Simulation summary

crystal; symmetry; functional; remark; formation energy per atom [eV atom⁻¹]; experiment
tetragonal intermetallic Sc4PtAuAg6; #107; HSE; -; -0.53; -
monoclinic strontium tungsten oxide (Sr2W3O8); #12; SCAN+rVV10; doubtful: it includes the strain energy of another functional's geometry; -2.44; -
hexagonal RbAlAsH; #186; MACE-MPA-0+D3(BJ) (machine-learned potential); -; -0.48; -
tetragonal Fe5B2Ga; #140; GGA-PBEsol; -; -0.25; -
tetragonal intermetallic Y5Cu4Al; #123; r²SCAN; -; -0.28; -
rhombohedral intermetallic SrCu3; #166; PET-OMat-S (machine-learned potential); -; -0.08; -
tetragonal barium lanthanum sulfide (BaLa5S8); #82; SevenNet-0 (machine-learned potential); -; -2.19; -
rhombohedral potassium copper antimonide (K5CuSb2); #166; r²SCAN; -; -0.49; -
A15 Zr3Sn; Pm-3n; GGA-PBEsol; -; -0.43; -
orthorhombic molybdenum oxide (MoO2); #60; BLYP; doubtful: it includes the strain energy of another functional's geometry; -2.07; MoO2 (P21/c): formation enthalpy -583.7 kJ/mol (298 K, nonstoichiometric compound)
ZnHgS2; P21/m; r2SCAN+rVV10; -; -0.51; -
tetragonal intermetallic FeAlSn; #107; r²SCAN; -; 0.17; -
Cd2SSe; R3m; rVV10; -; -0.47; -
tetragonal strontium barium antimonide (SrBaSb); #139; vdW-DF-cx; doubtful: it includes the strain energy of another functional's geometry; -0.98; -
hexagonal scandium gallium carbide (ScGa3C3); #194; SCAN+rVV10; doubtful: it includes the strain energy of another functional's geometry; 0.01; -
trigonal magnesium zinc oxide (MgZn2O3); #164; GGA-PBEsol; -; -1.86; -
monoclinic C10H10At2N2Pd; #12; r2SCAN+rVV10; -; -0.09; -
trigonal vanadium molybdenum tantalum telluride (VMo2TaTe8); #156; rev-vdW-DF2; -; -0.27; -
In2STe2; P2/m; BEEF-vdW; -; -0.32; -
tetragonal Sc5Sb4Te; #87; PET-OMat-S (machine-learned potential); -; -0.99; -
rhombohedral intermetallic MnRuRhGa; #160; r²SCAN; -; -0.51; -
monoclinic Al4Te3Se3; #8; HSE; -; -0.80; -
LaAgInGa2; Imm2; BEEF-vdW; -; -0.40; -
tetragonal intermetallic Mo3Pt12Al; #123; GGA-PBEsol; -; -0.30; -
monoclinic YScC3N6; #8; PET-OMAD-S (machine-learned potential); -; -0.81; -
monoclinic copper cadmium aluminum telluride (CuCdAlTe3); #8; vdW-DF-cx; -; -0.24; -
tetragonal intermetallic Ta5Mn3; #123; GGA-PBEsol; -; -0.20; -
Ho4Fe5Si3; P4mm; GGA-PBE; -; -0.46; -
trigonal W2VS5Te; #156; r2SCAN+D3(BJ); -; -0.84; -
orthorhombic GaAl4AsSb4; #44; PBEsol+D3(BJ); doubtful: it includes the strain energy of another functional's geometry; -0.07; -
hexagonal intermetallic LaCeCu2Sn2; #187; MACE-MPA-0 (machine-learned potential); -; -0.54; -
hexagonal barium germanide (BaGe2); #191; MACE-MPA-0 (machine-learned potential); -; -0.49; -